Computed values

H-covered Si(111) with one adatom bound to each topmost Si, etch step (*Si)Ge(OH)3 + HCl(g) → *SiH + GeCl(OH)3(g) (HCl breaking the last Ge-Si back bond), 1.15 nm² supercell by r2SCAN+rVV10 → dipole change Δμ per cell along the outward surface normal (TS minus starting surface) -0.30 e Å, Hirshfeld charge of the reacting Si in the TS 0.05 e, Hirshfeld charge of the reacting Ge in the TS 0.53 e, Hirshfeld charge of the reacting Cl in the TS -0.21 e, Hirshfeld charge of the reacting H in the TS -0.02 e, post-reaction outward dipole of the simulation cell minus that of the pre-reaction surface (any gas-phase product excluded) 0.07 e Å
α-cristobalite SiO$_{2}$(101) surface with 4.9 single silanols/nm², etch step (*O)3ZrF + HF(g) → (*O)2ZrF2···*OH (HF adding across the Zr-O back bond; Zr in place of the reacting Si atom), 1.63 nm² supercell by r2SCAN+rVV10 → dipole change Δμ per cell along the outward surface normal (adsorbed-product state minus starting surface) -0.19 e Å